Simulation summary

zircon (ZrSiO₄), yttrium substitutional on zirconium, total magnetic moment 2 μB for q = +1 and 1 μB for q = 0
functional: HSE06 hybrid DFT
remark: such values missed their lab check
ħω_eff, charge state q = +1, along the +1/0 configuration coordinate: 32 meV
Franck–Condon energy E_FC in final charge state 0, from the ground-state geometry of initial charge state +1: 1.31 eV
Huang–Rhys factor S for relaxation in charge state 0 from the geometry of charge state +1: 27
ħω_eff, charge state q = 0, along the +1/0 configuration coordinate: 42 meV
spectral width of the emission at T = 0 K (e⁻ capture, initial q = +1): 0.67 eV

monoclinic gallium oxide, calcium substitutional on gallium paired with an oxygen vacancy, with the O site 3-coordinated by Ga (⟨d⟩ = 1.91 Å) and the Ga site 6-coordinated by O (⟨d⟩ = 2.00 Å), net spin moment 1 μ_B at q = +2, 0 μ_B at q = +1, q = +2 metastable
functional: HSE06 hybrid DFT
remark: such values missed their lab check
ħω_eff, charge state q = +2, along the +2/+1 configuration coordinate: 28 meV
Franck–Condon energy E_FC in final charge state +1, from the ground-state geometry of initial charge state +2: 1.31 eV
Huang–Rhys factor S for relaxation in charge state +1 from the geometry of charge state +2: 33
ħω_eff, charge state q = +1, along the +2/+1 configuration coordinate: 34 meV
spectral width of the emission at T = 0 K (e⁻ capture, initial q = +2): 0.56 eV